Calculated properties

Calculations on the band of the O-H stretch of weakly hydrogen-bonded OH bonded to Si (one mode per cell) at the reacting site after the step Si-O-H* + HfCl4 → Si-O-HfCl3* + HCl (earlier: SiCl4 binds at O-H and loses Cl as HCl, then H2O replaces the grafted group's Cl with OH, releasing HCl (three times)) on hydroxylated α-cristobalite SiO2(101) (single silanols, 4.9 OH/nm²) (supercell cross-section 1.6 nm²) with PBEsol (remark: not checked against measurements; the product may have lower forms; rough, from few k-points) yield an infrared intensity (per cell, summed over both in-plane directions) of 930 km/mol.
With harmonic transition-state theory on optB88-vdW//rev-vdW-DF2, we obtain for [CH3][N]1[Si]2[N]([CH3])[C]12[CH3](ads) → cyclo[C(CH3)N(CH3)SiN(CH3)](ads) on Ru(10-11) (remark: the same calculation in rev-vdW-DF2 missed its lab check on barriers; further bonds break past the saddle) a log10 of the backward rate constant in s⁻¹ (300 °C) of 11.6.